Formula; Space group; Method; Result
silver subfluoride (Ag₂F); P3̄m1; PBEsol; bulk elastic modulus 114 GPa
GaAlN2; P3m1; PW91; "stiffness matrix element C33 365.2 GPa; stiffness matrix element C44 95.50 GPa; Poisson's ratio (Voigt–Reuss–Hill average) 0.246; empirical Vickers hardness estimate 16.46 GPa; longitudinal wave speed c_L in a polycrystal 8.402 km/s; polycrystalline transverse sound velocity 4.875 km/s"